## epitaxial barium titanate on silicon(001), with 6 added O atoms
r2SCAN+rVV10 results
remark: carriers leaked into the film; an idealized interface; not checked against measurements
inverse interfacial capacitance density at fixed ionic positions: 14.7 m²/F
EOT adder in the frozen-ion approximation: 5.1 Å

## R-3c LaAlO3(10-14), distorted by relaxation, on Im-3m W(110)
r2SCAN+rVV10 results
remark: this method missed its lab check
out-of-plane static dielectric constant of the film: 25.5